Simulation summary

Q: What does r2SCAN+U give for KMo5O13 [P21, No. 4]?
A: The shear elastic modulus is 54.8 GPa, the tensile modulus is 142 GPa, the negative ratio of transverse to axial strain is 0.30, the theoretical density is 4.79 g/cm3, the bulk modulus B is 116 GPa and the universal elastic anisotropy index is 0.91.